r2SCAN meta-GGA run on HfZr2 in P-62m, Ta_Zr (next to 6 Hf and 6 Zr), 6.25% Ta substitution finished: cell length a = 5.568 Å, length of lattice vector c = 5.118 Å, average distance from the impurity site to the 12 nearest atoms = 3.146 Å, relative change in volume per atom = -1.049 %